- AlBN2 (space group No. 35): HSE06@PBE computed band gap 3.5 eV